Calculations on an O atom (bonded to 2 In and 1 Zn; 3.55 Å from the defect) at interstitial H (charge +1; as a hydroxyl; nearest metals Zn at 2.5 Å, Zn at 2.6 Å, Ga at 2.7 Å, In at 2.7 Å and In at 2.9 Å) in amorphous InGaZnO_x (In/Ga/Zn molar ratio 2/2/1) with r2SCAN (remark: not checked against measurements; a learned potential made the glass; without the cell's charged background, about 0.2 eV higher per unit of positive charge; with the core hole its sign may differ) yield an initial-state O 1s core-level binding energy shift relative to the O average in the defect-free film of -0.41 eV and an initial-state O 1s core-level binding energy shift relative to the same atom in the defect-free structure of 0.24 eV.
With r2SCAN, we obtain for an O atom (bonded to 2 In and 1 Ga; 3.09 Å from the defect) at an O vacancy holding one H (charge -1; as H on metal; the missing O was bonded to 3 In and 1 Ga; nearest metals Ga at 1.6 Å, In at 2.3 Å, In at 2.6 Å, In at 3.0 Å and In at 3.6 Å) in amorphous In-Ga-O with In:Ga = 3:1 (remark: not checked against measurements; a learned potential made the glass; it may ionize in a larger cell; metals trap two of the electrons, and in HSE06 such forms are almost never as stable as charge +1; without the cell's charged background, about 0.2 eV higher per unit of positive charge; with the core hole its sign may differ) an initial-state O 1s core-level binding energy shift relative to the O average in the defect-free film of 0.13 eV and an initial-state O 1s core-level binding energy shift relative to the same atom in the defect-free structure of 0.30 eV.
Calculations on an O atom (of a hydroxyl; neighbours Ga at 1.88 Å (which has 5 O), In at 2.42 Å (5 O); H at 0.972 Å; 0.97 Å from the defect) at interstitial H (charge -1; as a hydroxyl; nearest metals Ga at 2.4 Å, In at 2.8 Å, In at 2.9 Å, In at 3.1 Å and Ga at 3.1 Å) in amorphous InGaZnO_x (In/Ga/Zn molar ratio 3/2/1) with r2SCAN (remark: not checked against measurements; a learned potential made the glass; metals trap two of the electrons, and in HSE06 such forms are almost never as stable as charge +1; includes a lasting rearrangement of the glass; without the cell's charged background, about 0.2 eV higher per unit of positive charge; with the core hole its sign may differ) yield an initial-state O 1s core-level binding energy shift relative to the O average in the defect-free film of 0.22 eV and an initial-state O 1s core-level binding energy shift relative to the same atom in the defect-free structure of 0.82 eV.
Calculations on an O atom (of a hydroxyl; neighbours Zn at 1.98 Å (which has 5 O), In at 2.15 Å (6 O); H at 0.982 Å; 0.98 Å from the defect) at interstitial H (charge -1; as a hydroxyl; nearest metals Zn at 2.4 Å, In at 2.7 Å, In at 2.8 Å, Ga at 2.8 Å and Ga at 3.0 Å) in amorphous InGaZnO_x (In/Ga/Zn molar ratio 1/3/2) with r2SCAN (remark: not checked against measurements; a learned potential made the glass; it may ionize in a larger cell; metals trap two of the electrons, and in HSE06 such forms are almost never as stable as charge +1; without the cell's charged background, about 0.2 eV higher per unit of positive charge; with the core hole its sign may differ) yield an initial-state O 1s core-level binding energy shift relative to the O average in the defect-free film of 0.14 eV and an initial-state O 1s core-level binding energy shift relative to the same atom in the defect-free structure of 0.80 eV.
With r2SCAN, we obtain for an O atom (bonded to 3 Ga; 3.65 Å from the defect) at an O vacancy (charge +2; the missing O was bonded to 3 Ga; nearest metals Ga at 1.9 Å, Ga at 2.1 Å, Ga at 2.3 Å, Ga at 3.0 Å and Ga at 3.1 Å) in glassy Ga2O3 (remark: not checked against measurements; a learned potential made the glass; includes a lasting rearrangement of the glass; without the cell's charged background, about 0.2 eV higher per unit of positive charge; with the core hole its sign may differ) an initial-state O 1s core-level binding energy shift relative to the O average in the defect-free film of 0.26 eV and an initial-state O 1s core-level binding energy shift relative to the same atom in the defect-free structure of -0.17 eV.
With r2SCAN, we obtain for an O atom (bonded to 1 In, 1 Ga and 1 Zn; 2.17 Å from the defect) at interstitial H (charge -1; as a hydroxyl; nearest metals Zn at 2.5 Å, Zn at 2.6 Å, Ga at 2.7 Å, Zn at 2.8 Å and Ga at 3.2 Å) in amorphous InGaZnO4 cooled from the melt at 3 K/ps (remark: not checked against measurements; a learned potential made the glass; metals trap two of the electrons, and in HSE06 such forms are almost never as stable as charge +1; includes a lasting rearrangement of the glass; without the cell's charged background, about 0.2 eV higher per unit of positive charge; with the core hole its sign may differ) an initial-state O 1s core-level binding energy shift relative to the O average in the defect-free film of 0.15 eV and an initial-state O 1s core-level binding energy shift relative to the same atom in the defect-free structure of 0.20 eV.
With r2SCAN, we obtain for an O atom (bonded to 1 In, 1 Ga and 2 Zn; 2.76 Å from the defect) at an O vacancy (charge +2; the missing O was bonded to 2 In and 2 Zn; nearest metals Zn at 1.8 Å, In at 2.3 Å, Zn at 2.9 Å, In at 2.9 Å and Zn at 3.2 Å) in amorphous In-Ga-Zn oxide (In:Ga:Zn = 2:1:2) (remark: not checked against measurements; a learned potential made the glass; without the cell's charged background, about 0.2 eV higher per unit of positive charge; with the core hole its sign may differ) an initial-state O 1s core-level binding energy shift relative to the O average in the defect-free film of 0.44 eV and an initial-state O 1s core-level binding energy shift relative to the same atom in the defect-free structure of 0.08 eV.
With r2SCAN, we obtain for an O atom (bonded to 3 Ga; 2.56 Å from the defect) at interstitial H (charge +1; as a hydroxyl; nearest metals Ga at 2.5 Å, Ga at 2.5 Å, Ga at 2.7 Å, Ga at 3.3 Å and Ga at 3.5 Å) in amorphous In-Ga-O with In:Ga = 1:2 (remark: not checked against measurements; a learned potential made the glass; without the cell's charged background, about 0.2 eV higher per unit of positive charge; with the core hole its sign may differ) an initial-state O 1s core-level binding energy shift relative to the O average in the defect-free film of 0.01 eV and an initial-state O 1s core-level binding energy shift relative to the same atom in the defect-free structure of 0.15 eV.